Formula & Symmetry & Case & Method & Remark & Result \\
\hline
CdZn7Hf4Y4 & #139 & pair in the close arrangement & r2SCAN & - & shortest distance between the two Cd atoms 3.108 Å \\
SrRu2Ge2 & Fddd & (001) surface, 9.7 Å film & r2SCAN & - & density of states within about 0.2 eV of the Fermi level 0.450 states/eV per atom \\
ScFrSe2 & #194 & Bi_Se, on 1 of 16 sublattice sites & vdW-DF-cx & doubtful: the moment doesn't fit the electron count, so bands are partly filled on this k-mesh & net spin moment of the cell 0.556 μB; largest spin moment on one atom 0.213 μB \\
anti-ThCr2Si2-type BiLa2O2 & - & Sc_La, on 1 of 10 sublattice sites & mBEEF & - & density of states within about 0.4 eV of the Fermi level 0.166 states/eV per atom \\
HgBiAs & R3m & (11-20) surface, 6.0 Å film & PBEsol & doubtful: the gap is so narrow that the bands may be crossed or inverted & computed smallest direct gap 0.108 eV \\
Zn3BeSe4 & #215 & Sb_Zn, on 1 of 12 sublattice sites & PBEsol & - & net spin moment of the cell 1 μB; largest spin moment on one atom 0.296 μB \\
GaCaLiN2 (010) & #14 & 13.8 Å thick layer & r2SCAN+D4 & - & electron affinity 1.78 eV \\
LaBa3Te4 & #65 & - & PBEsol & - & density of states within about 0.4 eV of the Fermi level 0.373 states/eV per atom \\
Bi3Sr2 & #12 & Sn_Bi (9-fold site), on 1 of 15 sublattice sites & PBEsol & - & substitution energy 0.29 eV \\
Ir2BaO6 & #162 & V_O (q = 0), 27-atom supercell, referenced to the pure elements & MACE-MPA-0 (machine-learned potential) & - & formation energy 2.79 eV \\
BiZnPd6 & #123 & Pb_Bi, on 1 of 4 sublattice sites & PBEsol & - & substitution energy 0.15 eV \\
GeBiGaTe4 & C2/m & sheet, 1 layer & PET-OMat-S (machine-learned potential) & doubtful: it includes the strain energy of another functional's geometry & formation energy -0.14 eV/atom \\
CoSi4 & #139 & Zn_Co, on 1 of 5 sublattice sites & AM05 & - & density of states within about 0.4 eV of the Fermi level 0.356 states/eV per atom \\
MoNbCr2N4 & #156 & V_Cr (q = 0) (site 2 of 2), 32-atom supercell, referenced to the pure elements & r2SCAN+rVV10 & doubtful: the cells may be in different spin or electronic states, so their differences needn't come from the stated change & formation energy -1.26 eV \\
Sn4Mg2Sr & #2 & V_Mg (q = 0), 28 atoms per supercell & HSE06 & - & density of states within about 0.4 eV of the Fermi level 0.310 states/eV per atom \\
Mo11W & #71 & V_Mo (q = 0) (site 1 of 5), 24 atoms per supercell & mBEEF & - & density of states within about 0.4 eV of the Fermi level 0.662 states/eV per atom \\
Al3Fe2Ru & #123 & Fe_Ru (q = 0), 24 atoms per supercell & MGGAC & - & density of states within about 0.4 eV of the Fermi level 0.518 states/eV per atom; spin polarisation near the Fermi level -42.81 %; net spin moment of the cell 18.27 μB; largest spin moment on one atom 2.502 μB \\
GeSiN2O & #25 & V_Ge (q = 0), 40 atoms per supercell & DD-r2SCANH & doubtful & computed widest gap near the Fermi level 3.837 eV \\
Al2GaPt4Y & #166 & V_Ga (q = 0), 32-atom supercell, referenced to the pure elements & rev-vdW-DF2 & doubtful: it includes the strain energy of another functional's geometry & formation energy 1.18 eV \\
YZn2Al2 & I4/mmm & In substituting for Al, 25% In & LDA & - & density of states within about 0.4 eV of the Fermi level 0.277 states/eV per atom \\
MgYSc4 & P4/mmm & La substituting for Y, 1 in 4 & PBEsol & - & density of states within about 0.4 eV of the Fermi level 1.534 states/eV per atom \\
Mo2W2S5Te3 & #6 & W_Mo (q = 0) (next to 4 S and 2 Te), 24 atoms per supercell & r2SCAN0 & - & computed widest gap near the Fermi level 1.858 eV; computed gap between filled and empty levels 1.858 eV \\
Al2Hf5CaN2 & #1 & pair in the close arrangement & HSE06 & - & density of states within about 0.4 eV of the Fermi level 0.398 states/eV per atom \\
AlMo2Ti2C3 & #156 & N_C (site 6 of 6), dopant: N, 16.7% & rev-vdW-DF2 & - & density of states within about 0.4 eV of the Fermi level 0.472 states/eV per atom \\
Ni3Pt2Fe2 & #12 & - & EAM (force field) & - & volume 12.0 Å³/atom \\
SnGeTe2 & R3m & - & rev-vdW-DF2 & - & volume 31.1 Å³/atom \\
RhSc4Mg3 & #123 & - & r2SCAN & - & density of states within about 0.2 eV of the Fermi level 0.813 states/eV per atom; largest spin moment on one atom 0.234 μB \\
Ag8Cu & R-3 & (0001) surface, 20.8 Å film & HSE06 & - & computed band gap 0.00 eV \\
Ga13C2 & R-3m & - & r2SCAN+SOC & - & formation energy 0.15 eV/atom \\
KGeCl3 & #11 & - & B3LYP & - & computed widest gap near the Fermi level 4.999 eV; computed gap between filled and empty levels 4.999 eV \\
AlGa2N3 (110) & #20 & 4.2 Å thick layer & r2SCAN+D3(BJ)-ATM+SOC & doubtful: it includes the strain energy of another functional's geometry & surface energy 3.81 J/m2 \\
SrLiBiTe3 & P21/m & - & WC & - & computed band gap 1.09 eV \\